First-principles data

Compound	Symmetry	Functional	Average Bader volume of Ba [Å3]	Average Bader volume of Co [Å3]	Average Bader volume of Te [Å3]	Average Bader volume of O [Å3]
BaCoTeO6	C2	r²SCAN+U	25.7	6.8	8.7	14.7